CuGaI4 (space group P2/m), at 4.5 GPa / r2SCAN+D3(BJ) / a-axis lattice constant: 6.256 Å / b: 3.886 Å / unit cell dimension c: 6.699 Å / mass density: 6.534 g/cm³ / mean nearest-neighbour distance: 2.738 Å / shortest Cu–X distance (X in the first shell): 2.748 Å
Sr2InVO6 (space group Fm-3m) / PET-OMAD-S (machine-learned potential) / mean atomic volume: 12.5 Å³/atom
AgCuAs2Se2 (space group Pmn21) / PET-OMat-S (machine-learned potential) / lowest q = 0 optical phonon frequency ν_opt (minus sign if imaginary): 15.93 1/cm
ordered Na2MgSe0.5S1.5 (space group Fmm2), +3% uniaxial strain along [010] / GGA-PBEsol / distance from magnesium to the furthest atom in its first coordination sphere: 2.698 Å / strain averaged over the two transverse directions: -0.915 %